{"formula": "Fe1 Mn1", "sg": "P-6m2, hexagonal", "case": "P-6m2 ordering, 64% unlike pairs", "xc": "MACE-MPA-0 (machine-learned potential)", "energy relative to the P-3m1 order [meV/atom]": 79.41}